ωB97M-V/SMD//B3LYP-D4 with no outer waters run on [Ru(C8H5O4)(OH)(H2O)4]⁺(aq), octahedral, doublet, ligand bound by 1 carboxyl O, protonated at carboxyl O; ligand, in any protonation state: phthalate finished: Ru IAO atomic charge = 1.34 e, intrinsic atomic orbital charge on the phthalate ligand = -0.52 e, IAO charge per coordinated H2O (avg.) = 0.16 e, sum of IAO atomic charges over the OH ligand = -0.47 e, partial charge on the most positive H atom from intrinsic atomic orbital analysis = 0.447 e, Nα − Nβ on Ru = 0.86